## YScSi$_{2}$O$_{7}$ in C2, no. 5
PBE results
remark: doubtful: it includes the strain energy of another functional's geometry
energy of mixing ΔE$_{mix}$ (reference states: Sc$_{2}$Si$_{2}$O$_{7}$ and Y$_{2}$Si$_{2}$O$_{7}$, both in space group C2/m): -0.310 meV/atom